Li3In2AlTe6 (I-42d) was studied in r2SCAN+rVV10, where its ρ_calc equals 4.56 g/cm³, its signed distance to the hull of all other phases (positive above) equals 0 meV atom⁻¹ and its E_coh equals 3.18 eV/atom.
Within r2SCAN meta-GGA, Ba4MgAu5 (P21/m) is found to have a ρ_calc of 8.27 g/cm³, a signed distance to the hull of all other phases (positive above) of 38 meV atom⁻¹, an E_coh of 3.42 eV/atom and a DOS at the Fermi level of 0.62 per eV per atom.
Within r2SCAN meta-GGA, Zr5Cd4PbB8 (P-3m1) is found to have a ρ_calc of 7.56 g/cm³, a signed distance to the hull of all other phases (positive above) of 55 meV atom⁻¹, an E_coh of 5.42 eV/atom and a DOS at the Fermi level of 0.28 per eV per atom.
Within r2SCAN meta-GGA, Nb2Mo2MnBeAlSi (Fmmm) is found to have a ρ_calc of 7.15 g/cm³, a signed distance to the hull of all other phases (positive above) of 118 meV atom⁻¹, an E_coh of 5.25 eV/atom and a DOS at the Fermi level of 0.52 per eV per atom.
Within r2SCAN meta-GGA, Nb6AlPb (P4/nmm) is found to have a ρ_calc of 8.46 g/cm³, an E_coh of 5.67 eV/atom and a DOS at the Fermi level of 0.762 per eV per atom.
Within r2SCAN meta-GGA, V3Pt4 (Amm2) is found to have a ρ_calc of 15.30 g/cm³, a signed distance to the hull of all other phases (positive above) of 117 meV atom⁻¹, an E_coh of 5.78 eV/atom and a DOS at the Fermi level of 0.65 per eV per atom.
When PtAs2 (Pa-3) is measured, the density is 10.59 g/cm³ (sperrylite, calculated from X-ray cell). Within rev-vdW-DF2, PtAs2 (Pa-3) is found to have a ρ_calc of 10.43 g/cm³.
Within r2SCAN+U, NaGdZn6Ni12O32 (Cm) is found to have a ρ_calc of 5.73 g/cm³ and a signed distance to the hull of all other phases (positive above) of 104 meV atom⁻¹.